r2SCAN meta-GGA predicts that WLa2C2 [P4_2/mnm] has an intensity reflection coefficient at 450 nm of 44 %, an intensity reflection coefficient at 550 nm of 50 %, an intensity reflection coefficient at 633 nm of 51 % and an intensity reflection coefficient at 650 nm of 51 %.

r2SCAN meta-GGA gives AgMg3Ba [P6_3/mmc] an intensity reflection coefficient at 450 nm of 57 %, an intensity reflection coefficient at 550 nm of 59 %, an intensity reflection coefficient at 633 nm of 60 % and an intensity reflection coefficient at 650 nm of 60 %.

r2SCAN meta-GGA predicts that Fe3Ti5 [P4/mmm] has an intensity reflection coefficient at 450 nm of 57 %, an intensity reflection coefficient at 550 nm of 58 %, an intensity reflection coefficient at 633 nm of 59 % and an intensity reflection coefficient at 650 nm of 58 %.

r2SCAN meta-GGA predicts that GaAl2 [Fddd] has an intensity reflection coefficient at 450 nm of 92 %, an intensity reflection coefficient at 550 nm of 92 %, an intensity reflection coefficient at 633 nm of 91 % and an intensity reflection coefficient at 650 nm of 91 %.

r2SCAN meta-GGA predicts that Sc4C5 [Pbam] has an intensity reflection coefficient at 450 nm of 33 %, an intensity reflection coefficient at 550 nm of 31 %, an intensity reflection coefficient at 633 nm of 34 % and an intensity reflection coefficient at 650 nm of 35 %.

r2SCAN meta-GGA predicts that In2Cu2Ca [C2/m] has an intensity reflection coefficient at 450 nm of 52 %, an intensity reflection coefficient at 550 nm of 53 %, an intensity reflection coefficient at 633 nm of 65 % and an intensity reflection coefficient at 650 nm of 67 %.

r2SCAN meta-GGA predicts that Cu2IrSr [R-3m] has an intensity reflection coefficient at 450 nm of 52 %, an intensity reflection coefficient at 550 nm of 49 %, an intensity reflection coefficient at 633 nm of 47 % and an intensity reflection coefficient at 650 nm of 47 %.

r2SCAN meta-GGA predicts that La2PtGe3 [Fmmm] has an intensity reflection coefficient at 450 nm of 44 %, an intensity reflection coefficient at 550 nm of 46 %, an intensity reflection coefficient at 633 nm of 46 % and an intensity reflection coefficient at 650 nm of 47 %.